DFT results

potassium hexafluoroiridate(V) (R$\bar{3}$m, rhombohedral) by PBEsol => calculated energy band gap 0.00 eV